Calculated properties

PBEsol ΔSCF on r2SCAN+rVV10 geometries gives a surface Al atom (bonded to 6 Ru and Al, and to F of the adsorbate; 0.2 Å above the adsorbate-free surface's top heavy atom; one of 2 alike) beside intact adsorbed WF6 on clean (110) surface of RuAl (1.00 nm⁻² coverage) (remark: its lab check passed, but had no case like this; partly dissociated, with a bond stretched by over 18%; at best metastable, as a reacted form is lower) an Al 2p3/2 BE shift from the substrate signal of 0.77 eV.